At the r2SCAN+rVV10 level, H-terminated Ge(111) (one H per top Ge atom) with 0.8 HCl per nm² adsorbed (surface area of 1.25 nm² per cell) (remark: a rebuilt layer, which a real surface needn't reach) shows a mean Bader charge (added Cl bonded to 1 Ge) of -0.58 e and a mean Cl-Ge bond length (added Cl bonded to 1 Ge) of 2.214 Å. At the r2SCAN on PBEsol geometries level, randomly placed Zn atoms on Mo sites in Mo (Im-3m) (3.0 per 100 lattice sites) shows a density of states at the Fermi level of 0.53 states/(eV atom). According to HSE, an Al vacancy defect complexed with Al-site Y in w-aluminum nitride (charge -2, spin 1/2, about Cs symmetry, nucleus: Y with 4 N at 2.17 to 2.26 Å, part of the defect, 4.51 Å from the atom with the most spin) (remark: the isotropic part lacks core polarization) has an isotropic ⁸⁹Y hyperfine coupling a of 0.38 MHz and an axial ⁸⁹Y hyperfine coupling b (A∥ = a + 2b) of -0.39 MHz. At the r2SCAN+rVV10//rev-vdW-DF2 level, the reaction Hf(N(CH3)2)2(NH3)(Cp)* → Hf(HN(CH3)2)(N(CH3)2)(NH2)(Cp)* on Hf/N-terminated HfN(100) (remark: this method puts whole depositions too far uphill) shows a reaction energy (each species adsorbed separately) of -0.71 eV. At the HSE level, Ca on Ga's site next to a vacancy of Ga in beta-Ga2O3 (C2/m) (charge -1, spin 1/2, on the Ga site with 4 O at a mean 1.84 Å and the Ga site with 6 O at a mean 2.00 Å, about C1 symmetry, nucleus: O with 1 O at 1.30 Å and 1 Ga at 1.97 Å, 1.3 Å from the atom with the most spin) shows a principal ¹⁷O hyperfine value (smallest in size) of 35.1 MHz, a principal ¹⁷O hyperfine value (middle in size) of 40.6 MHz, a principal ¹⁷O hyperfine value (largest in size) of -210 MHz and a core-polarization part of the isotropic ¹⁷O hyperfine coupling of 68.3 MHz. At the level of a mean-field microkinetic model on optB88-vdW//rev-vdW-DF2 (worse than guessing on published processes), thermal ALD of NiAl on Al/Ni-terminated NiAl(110) from Ni(iPr-amd)2, then Al(CH3CH(CH2)CH3)3 (doses: 10 Pa for 2 s then 100 Pa for 10 s, with 5 s purges, iPr-amd: N,N'-diisopropylacetamidinate) (remark: this model missed its lab check; the precursor already loosens a ligand as it lands; the model has no sink for the precursor's carbon, so any that stays limits growth; no growth of NiAl, with solid C favoured; that may be false, as this functional puts deposition too far uphill; not yet steady) shows a net Al growth per cycle (200 °C) of 0.00 atoms/nm² and a net Ni growth per cycle (200 °C) of 0.0051 atoms/nm². According to RPBE ΔSCF on r2SCAN+rVV10 geometries, a C atom (bonded to 2 H, C and S) of intact adsorbed BuSH on bare NiSi(010), in the setting Pnma, whose b is the shortest axis (coverage 0.89 per nm²) (remark: not checked against measurements; the thin slab distorts; the surface is metastable, as it has a lower form; at best metastable, as a reacted form is lower) has a core-level C 1s binding-energy shift (relative to C bonded to 2 H, C and S in gaseous BuSH, after adding the adsorbate-free surface's work function) of -1.29 eV. At the ωB97X-D3(BJ) level, the pre-reaction complex of the gas-phase protolysis VCl$_{4}$ + HN(CH$_{3}$)$_{2}$ → V(N(CH$_{3}$)$_{2}$)Cl$_{3}$ + HCl (spin multiplicity 2) shows a V-Cl distance (bond that the reaction breaks) of 2.16 Å, a V-Cl Mayer bond order (bond that the reaction breaks) of 1.10, a H-N distance (bond that the reaction breaks) of 1.02 Å, a H-N Mayer bond order (bond that the reaction breaks) of 0.94, a V-N distance (bond that the reaction forms) of 2.24 Å and a V-N Mayer bond order (bond that the reaction forms) of 0.44. At the r2SCAN+rVV10 level, the band of the symmetric C-H stretch of CH3 bonded to O (the higher in wavenumber of 2 such; one mode per cell) at the reacting site after the step O-H* + O-Hf(OMe)3* → (O)2Hf(OMe)2* + MeOH (earlier: Hf(OMe)4 monomer binds at O-H and loses OMe as MeOH) on amorphous SiO$_{2}$ with 4.1 OH/nm² (in-plane cell area of 1.5 nm²) (remark: not checked against measurements; one small patch, and a learned potential made the glass; the product may have lower forms) shows an infrared intensity (per cell, field normal to the surface) of 44 km/mol. At the r2SCAN-D4/SMD//B3LYP-D4 level, H$_{3}$O⁺-mediated Si–O bond hydrolysis in SiF$_{3}$–OSiH$_{3}$ (SiO$_{2}$ cluster model) in aqueous solution (with 2 extra explicit water molecules and 1 M etchant, via an associative route) (remark: this method missed its lab check; the change with temperature is unreliable; probably too high, as the hydronium must stay beside the bond) shows a log10 of the Eyring rate per bond in s⁻¹ (80 °C, 1 mol/L of etchant) of 2.1 and a log10 of the Eyring rate per bond in s⁻¹ (160 °C, 1 mol/L of etchant) of 2.4. At the HSE06 on r2SCAN geometries level, Zn on Ga's site at the As core of the Lomer edge dislocation in gallium arsenide (GaAs) (#216) (Burgers vector 1/2⟨110⟩, line along ⟨110⟩, glide plane (001), core structure: 5/7 ring, one defect per 16.0 Å of line) (remark: the same calculation in r2SCAN missed its lab check in Si; includes the potential of a charged line, which depends on the cell; the crystal between the cell's cores is strongly sheared) shows a binding energy to the dislocation (positive if they attract, Fermi level 0.28 eV above the valence band) of 0.79 eV and a binding energy to the dislocation (positive if they attract, Fermi level 0.69 eV above the valence band) of 0.79 eV. According to optB86b-vdW on r2SCAN geometries, vanadium diffusion via vacancies in titanium trialuminide (TiAl$_{3}$) (#139) (begun from V on an Al site and an Al vacancy, lowest pair configuration with V relocated to an Ti site) (remark: the same calculation in r2SCAN missed its lab check; a lower, disordered structure isn't counted; an upper bound) has an activation energy of diffusion at a fixed vacancy concentration of 0.92 eV.